wurtzite-structure AlN containing 12.5 at.% gallium and 12.5 at.% lutetium relative to total cations, stress-free, one quasi-random Al36Ga6Lu6N48 cell by GGA-PBEsol (remark: not checked against measurements) -> lattice constant a 3.194 Å, c-axis length 5.076 Å
ThSi2-type barium digermanide, r2SCAN structure by HSE06 + Boltzmann transport with a constant mean free path (remark: not checked against measurements) -> orbital magnetoresistance with the field perpendicular to the current (three-axis average, field × mean free path = 100 T nm) 3.6 %, orbital magnetoresistance with the field perpendicular to the current (three-axis average, field × mean free path = 1000 T nm) 81 %, orbital contribution to the longitudinal magnetoresistance at Bλ = 100 T nm, averaged over x, y and z 1.8 %, orbital contribution to the longitudinal magnetoresistance at Bλ = 1000 T nm, averaged over x, y and z 26 %